Compound & System & Method & Remark & Net spin moment of the cell [μB] & Largest spin moment on one atom [μB] \\
\hline
alpha-bismuth(III) selenide & Re substituting for Bi (Re_Bi), 1 in 14 & rVV10 & doubtful: the moment doesn't fit the electron count, so bands are partly filled on this k-mesh & 2.222 & 1.447 \\